Simulation summary

Task: estimate the PBEsol ΔSCF on r2SCAN+rVV10 geometries result for a C atom (in a molecule with no bond to the surface; bonded to 3 H and C; one of 4 alike) of intact adsorbed SiH3(NiPr2) on a-SiO₂ (4.1 OH/nm²) (surface concentration Γ = 0.69 nm⁻²) (remark: its lab check passed, but had no case like this; one small patch, and a learned potential made the glass; the surface is metastable, as it has a lower form; at best metastable, as a reacted form is lower).
Answer: C 1s core-electron binding energy (CEBE) from the adsorbate-free substrate's vacuum level on a scale anchored to one measured line 290.38 eV

Q: What does PBEsol ΔSCF on r2SCAN+rVV10 geometries give for a C atom (in C4F5; bonded to 2 F and C) of reacted hexafluorobutadiene (split into C4F5 (on Hf and O) and F (on Hf)) on pristine (1̄11) facet of m-HfO₂ (surface concentration Γ = 0.76 nm⁻²) (remark: its lab check passed, but had no case like this; other products may be lower; less sure, as electrons probably drifted into a level that the hole pulls down)?
A: The C 1s core-electron binding energy (CEBE) from the adsorbate-free substrate's vacuum level on a scale anchored to one measured line is 295.47 eV.